Computed values

With r2SCAN meta-GGA, we obtain for NdNbO4 [C2/c] (remark: without LO-TO splitting) a highest zone-center phonon frequency of 810 cm⁻¹.

With r2SCAN meta-GGA, we obtain for Sc2TaN3 [P6_3/mmc] a net magnetic moment of 0.0 μB per atom.

Calculations on ordered Sr0.5Ca0.5Pd [Fm-3m] with r2SCAN, from the optical spectrum yield a plasma energy of the free electrons of 3.96 eV.

With the Wannier-Mott model (on r2SCAN's masses and permittivity), we obtain for uranium trioxide [P6_3/mmc] a binding energy of the exciton by the Wannier-Mott model of 0.208 eV and a radius of the exciton by the Wannier-Mott model of 3.9 Å.

With HSE06 hybrid DFT, we obtain for Na5As2H [I4_1md] a computed least direct gap of 1.12 eV.

Calculations on HfFeSi [Pnma] with DFT (PBEsol) yield a density of 10.28 g/cm³ and a states at Fermi level of 0.37 per eV per atom.

With linear response in PBEsol, we obtain for Ba4PtGa2 [P-3m1] an electron-phonon coupling λ of 0.18.

Calculations on TmOBr [R-3m] (temperature: 300) with Boltzmann equation in r2SCAN+rVV10 yield a mean lattice thermal conductivity at 300 K by the Boltzmann equation in r2SCAN of 12.26 W/(m K), a lattice thermal conductivity in its worst direction at 300 K by the Boltzmann equation in r2SCAN of 1.63 W/(m K), a ratio of the lattice thermal conductivity in r2SCAN with dispersion forces at 300 K in the best direction to that in the worst of 10.8, a mean width of the phonons, as a share of their frequency, in r2SCAN with dispersion forces at 300 K of 0.9 % and a share of the lattice thermal conductivity that is tunnelling between modes at 300 K by the Boltzmann equation in r2SCAN of 1 %.